LiGa(NH2)4 (space group P2_1) by r2SCAN and r2SCAN+rVV10 -> refractive index n for polarisation along θ = 36° from z, φ = 180° from x 1.615, nb 1.645, refractive index n for polarisation along θ = 54° from z, φ = 0° from x 1.648
Ba2ScAlSe5 (space group Cmc2_1) by r2SCAN and r2SCAN+rVV10 -> optical dielectric constant 5.80, ionic contribution to the dielectric constant 7.11, refractive index n 2.41, optical anisotropy Δn 0.115, normal-incidence reflectivity from ε∞ 0.171, high-frequency polarizability α∞ 36.9 Å³ per formula unit
Tl2CdGeTe4 (space group I-42m) by r2SCAN+rVV10 -> mean Tl on-site force constant 21 N/m, mean Cd on-site force constant 69 N/m, mean Ge on-site force constant 152 N/m, mean Te on-site force constant 79 N/m
NaGaO2 (space group R-3m), at 300 K by DFT-r2SCAN -> phonon frequency below which 50% of the heat is carried for a grain size of 100 nm 144 cm-1, phonon frequency below which 90% of the heat is carried for a grain size of 100 nm 290 cm-1
cesium antimony iodide (Cs3Sb2I9) (space group P6_3/mmc) by r2SCAN+rVV10 -> frequency of the highest phonon mode 174 cm-1, ωLO,max at Γ 174 cm-1, phonon band center 64 cm-1, Debye temperature θD from the average phonon frequency 123 K, largest gap in the phonon spectrum 16 cm-1, energy of zero-point lattice vibrations 11.9 meV atom⁻¹
Zr2Al4C5 (space group R-3m) by HSE06+SOC -> intrinsic thermopower at room temperature with a scattering rate proportional to the density of states -41 uV/K, intrinsic thermopower at 600 K with a scattering rate proportional to the density of states -62 uV/K, intrinsic thermopower at 900 K with a scattering rate proportional to the density of states -72 uV/K
CuCd2InS4 (space group I-42m) by DFT-r2SCAN -> root-mean-square displacement of sulfur along the c axis at 298 K 0.106 Å, rms displacement of S perpendicular to c at 298 K 0.107 Å
Sr2BiGaS5 (space group Cmc21), at 300 K by r2SCAN+rVV10 -> heat-carrier mean free path (median) 21 nm, median heat-carrier speed 1.9 km/s, median τ of heat-carrying phonons 10 ps